Computed values

We ran DFT (r2SCAN) on La2Au3Ga2 in Cmcm and found that its Drude plasma frequency is 3.15 eV, its r.m.s. Fermi speed is 3.74 ×10⁵ m/s, its product of electrical resistivity ρ and carrier mean free path λ is 20.2 ×10⁻¹⁶ Ω m², its lowest Drude plasma frequency is 2.71 eV, its highest plasma frequency ω_p in any direction is 3.76 eV and its product of resistivity and electron mean free path along the most favourable axis is 14.5 ×10⁻¹⁶ Ω m². When Ca2YPt9 in R-3m is calculated with DFT (r2SCAN), the Drude plasma frequency is 3.66 eV, the r.m.s. Fermi speed is 4.13 ×10⁵ m/s, the product of electrical resistivity ρ and carrier mean free path λ is 16.1 ×10⁻¹⁶ Ω m², the lowest Drude plasma frequency is 2.86 eV, the highest plasma frequency ω_p in any direction is 4.01 eV and the product of resistivity and electron mean free path along the most favourable axis is 13.6 ×10⁻¹⁶ Ω m². When YRh4ZnAl2 in P4/mmm is calculated with DFT (r2SCAN), the Drude plasma frequency is 3.82 eV, the r.m.s. Fermi speed is 6.70 ×10⁵ m/s, the product of electrical resistivity ρ and carrier mean free path λ is 25.4 ×10⁻¹⁶ Ω m², the lowest Drude plasma frequency is 3.76 eV, the highest plasma frequency ω_p in any direction is 3.95 eV and the product of resistivity and electron mean free path along the most favourable axis is 24.1 ×10⁻¹⁶ Ω m². When La2Pt in Pnma is calculated with DFT (r2SCAN), the Drude plasma frequency is 2.84 eV, the r.m.s. Fermi speed is 2.99 ×10⁵ m/s, the product of electrical resistivity ρ and carrier mean free path λ is 19.3 ×10⁻¹⁶ Ω m², the lowest Drude plasma frequency is 2.27 eV, the highest plasma frequency ω_p in any direction is 3.37 eV and the product of resistivity and electron mean free path along the most favourable axis is 14.4 ×10⁻¹⁶ Ω m². When Ta4Nb2C5 in C2/m is calculated with DFT (r2SCAN), the Drude plasma frequency is 3.82 eV, the r.m.s. Fermi speed is 4.63 ×10⁵ m/s, the product of electrical resistivity ρ and carrier mean free path λ is 17.1 ×10⁻¹⁶ Ω m², the lowest Drude plasma frequency is 3.31 eV, the highest plasma frequency ω_p in any direction is 4.12 eV and the product of resistivity and electron mean free path along the most favourable axis is 14.6 ×10⁻¹⁶ Ω m². We ran DFT (r2SCAN) on Zr3Ni6Si5 in Pmmn and found that its Drude plasma frequency is 2.24 eV, its r.m.s. Fermi speed is 2.34 ×10⁵ m/s, its product of electrical resistivity ρ and carrier mean free path λ is 25.3 ×10⁻¹⁶ Ω m², its lowest Drude plasma frequency is 1.49 eV, its highest plasma frequency ω_p in any direction is 3.07 eV and its product of resistivity and electron mean free path along the most favourable axis is 14.4 ×10⁻¹⁶ Ω m². We ran DFT (r2SCAN) on Mn2Rh in Cmcm and found that its Drude plasma frequency is 3.61 eV, its r.m.s. Fermi speed is 3.90 ×10⁵ m/s, its product of electrical resistivity ρ and carrier mean free path λ is 15.7 ×10⁻¹⁶ Ω m², its lowest Drude plasma frequency is 2.15 eV, its highest plasma frequency ω_p in any direction is 4.58 eV and its product of resistivity and electron mean free path along the most favourable axis is 9.11 ×10⁻¹⁶ Ω m². We ran DFT (r2SCAN) on Hf2PdPt9 in P4/mmm and found that its Drude plasma frequency is 4.09 eV, its r.m.s. Fermi speed is 3.52 ×10⁵ m/s, its product of electrical resistivity ρ and carrier mean free path λ is 12.0 ×10⁻¹⁶ Ω m², its lowest Drude plasma frequency is 2.96 eV, its highest plasma frequency ω_p in any direction is 4.55 eV and its product of resistivity and electron mean free path along the most favourable axis is 9.83 ×10⁻¹⁶ Ω m². We ran DFT (r2SCAN) on YRhPd4 in Cmmm and found that its Drude plasma frequency is 4.95 eV, its r.m.s. Fermi speed is 4.57 ×10⁵ m/s, its product of electrical resistivity ρ and carrier mean free path λ is 10.1 ×10⁻¹⁶ Ω m², its lowest Drude plasma frequency is 3.96 eV, its highest plasma frequency ω_p in any direction is 5.64 eV and its product of resistivity and electron mean free path along the most favourable axis is 7.45 ×10⁻¹⁶ Ω m². We ran DFT (r2SCAN) on V4FeGaC2 in P-6m2 and found that its Drude plasma frequency is 2.68 eV, its r.m.s. Fermi speed is 2.56 ×10⁵ m/s, its product of electrical resistivity ρ and carrier mean free path λ is 20.5 ×10⁻¹⁶ Ω m², its lowest Drude plasma frequency is 1.63 eV, its highest plasma frequency ω_p in any direction is 3.07 eV and its product of resistivity and electron mean free path along the most favourable axis is 15.9 ×10⁻¹⁶ Ω m². We ran DFT (r2SCAN) on Ti4MoC4 in I4/m and found that its Drude plasma frequency is 3.79 eV, its r.m.s. Fermi speed is 3.91 ×10⁵ m/s, its product of electrical resistivity ρ and carrier mean free path λ is 14.1 ×10⁻¹⁶ Ω m², its lowest Drude plasma frequency is 3.58 eV, its highest plasma frequency ω_p in any direction is 4.19 eV and its product of resistivity and electron mean free path along the most favourable axis is 10.6 ×10⁻¹⁶ Ω m². We ran DFT (r2SCAN) on Y2AuGa3 in P3m1 and found that its Drude plasma frequency is 2.34 eV, its r.m.s. Fermi speed is 4.75 ×10⁵ m/s, its product of electrical resistivity ρ and carrier mean free path λ is 45.7 ×10⁻¹⁶ Ω m², its lowest Drude plasma frequency is 1.44 eV, its highest plasma frequency ω_p in any direction is 2.67 eV and its product of resistivity and electron mean free path along the most favourable axis is 35.9 ×10⁻¹⁶ Ω m². We ran r2SCAN+rVV10 on PaPuBr6 in C2/m and found that its Drude plasma frequency is 0.53 eV, its r.m.s. Fermi speed is 0.94 ×10⁵ m/s, its product of electrical resistivity ρ and carrier mean free path λ is 186 ×10⁻¹⁶ Ω m², its lowest Drude plasma frequency is 0.11 eV, its highest plasma frequency ω_p in any direction is 0.91 eV and its product of resistivity and electron mean free path along the most favourable axis is 66.1 ×10⁻¹⁶ Ω m². We ran DFT (r2SCAN) on LaPd6Sn in P4/mmm and found that its Drude plasma frequency is 3.60 eV, its r.m.s. Fermi speed is 5.98 ×10⁵ m/s, its product of electrical resistivity ρ and carrier mean free path λ is 24.0 ×10⁻¹⁶ Ω m², its lowest Drude plasma frequency is 3.54 eV, its highest plasma frequency ω_p in any direction is 3.63 eV and its product of resistivity and electron mean free path along the most favourable axis is 23.2 ×10⁻¹⁶ Ω m². When ScTi2P in Cmcm is calculated with DFT (r2SCAN), the Drude plasma frequency is 2.37 eV, the r.m.s. Fermi speed is 2.43 ×10⁵ m/s, the product of electrical resistivity ρ and carrier mean free path λ is 22.7 ×10⁻¹⁶ Ω m², the lowest Drude plasma frequency is 2.05 eV, the highest plasma frequency ω_p in any direction is 2.69 eV and the product of resistivity and electron mean free path along the most favourable axis is 17.9 ×10⁻¹⁶ Ω m². We ran DFT (r2SCAN) on Ce2Co15Al2 in R-3m and found that its Drude plasma frequency is 2.91 eV, its r.m.s. Fermi speed is 2.41 ×10⁵ m/s, its product of electrical resistivity ρ and carrier mean free path λ is 18.9 ×10⁻¹⁶ Ω m², its lowest Drude plasma frequency is 2.79 eV, its highest plasma frequency ω_p in any direction is 3.15 eV and its product of resistivity and electron mean free path along the most favourable axis is 18.4 ×10⁻¹⁶ Ω m². We ran DFT (r2SCAN) on Na2MgIrO4 in P2/m and found that its Drude plasma frequency is 0.76 eV, its r.m.s. Fermi speed is 0.98 ×10⁵ m/s, its product of electrical resistivity ρ and carrier mean free path λ is 95.0 ×10⁻¹⁶ Ω m², its lowest Drude plasma frequency is 0.39 eV, its highest plasma frequency ω_p in any direction is 0.98 eV and its product of resistivity and electron mean free path along the most favourable axis is 65.9 ×10⁻¹⁶ Ω m². We ran DFT (r2SCAN) on TiPd7Cu4 in P-3m1 and found that its Drude plasma frequency is 3.52 eV, its r.m.s. Fermi speed is 3.79 ×10⁵ m/s, its product of electrical resistivity ρ and carrier mean free path λ is 16.4 ×10⁻¹⁶ Ω m², its lowest Drude plasma frequency is 3.07 eV, its highest plasma frequency ω_p in any direction is 3.73 eV and its product of resistivity and electron mean free path along the most favourable axis is 14.8 ×10⁻¹⁶ Ω m². We ran DFT (r2SCAN) on Sr2MgPd3Al4 in P-4m2 and found that its Drude plasma frequency is 5.05 eV, its r.m.s. Fermi speed is 5.83 ×10⁵ m/s, its product of electrical resistivity ρ and carrier mean free path λ is 11.6 ×10⁻¹⁶ Ω m², its lowest Drude plasma frequency is 3.63 eV, its highest plasma frequency ω_p in any direction is 5.63 eV and its product of resistivity and electron mean free path along the most favourable axis is 9.31 ×10⁻¹⁶ Ω m². We ran r2SCAN+rVV10 on Sr2GaGeSe5 in Cmc2_1 and found that its Drude plasma frequency is 1.85 eV, its r.m.s. Fermi speed is 3.10 ×10⁵ m/s, its product of electrical resistivity ρ and carrier mean free path λ is 48.9 ×10⁻¹⁶ Ω m², its lowest Drude plasma frequency is 0.53 eV, its highest plasma frequency ω_p in any direction is 2.38 eV and its product of resistivity and electron mean free path along the most favourable axis is 29.9 ×10⁻¹⁶ Ω m². When RuBiAsO in P4/nmm is calculated with DFT (r2SCAN), the Drude plasma frequency is 2.81 eV, the r.m.s. Fermi speed is 4.09 ×10⁵ m/s, the product of electrical resistivity ρ and carrier mean free path λ is 29.0 ×10⁻¹⁶ Ω m², the lowest Drude plasma frequency is 1.40 eV, the highest plasma frequency ω_p in any direction is 3.30 eV and the product of resistivity and electron mean free path along the most favourable axis is 21.1 ×10⁻¹⁶ Ω m². We ran DFT (r2SCAN) on ordered Mg0.4Zn0.6 in Fdd2 and found that its Drude plasma frequency is 6.14 eV, its r.m.s. Fermi speed is 8.88 ×10⁵ m/s, its product of electrical resistivity ρ and carrier mean free path λ is 12.5 ×10⁻¹⁶ Ω m², its lowest Drude plasma frequency is 5.59 eV, its highest plasma frequency ω_p in any direction is 6.71 eV and its product of resistivity and electron mean free path along the most favourable axis is 10.7 ×10⁻¹⁶ Ω m². We ran DFT (r2SCAN) on Sc2Ti3Si4 in P2_1/c and found that its Drude plasma frequency is 2.15 eV, its r.m.s. Fermi speed is 2.04 ×10⁵ m/s, its product of electrical resistivity ρ and carrier mean free path λ is 23.2 ×10⁻¹⁶ Ω m², its lowest Drude plasma frequency is 1.98 eV, its highest plasma frequency ω_p in any direction is 2.24 eV and its product of resistivity and electron mean free path along the most favourable axis is 21.5 ×10⁻¹⁶ Ω m². When HfZrRuIr in F-43m is calculated with DFT (r2SCAN), the Drude plasma frequency is 5.49 eV, the r.m.s. Fermi speed is 6.09 ×10⁵ m/s, the product of electrical resistivity ρ and carrier mean free path λ is 10.5 ×10⁻¹⁶ Ω m² and the spin polarisation of the current is 41 %.